## sanmartinite (ZnWO4), hydrogen interstitial
r2SCAN with HSE06 band edges results
remark: further charges may be stable
emission width at 300 K (hole capture at charge 0): 0.64 eV

## B-Ta2O5, palladium interstitial
r2SCAN with HSE06 band edges results
remark: further charges may be stable
emission width at 300 K (electron capture at charge +3): 0.65 eV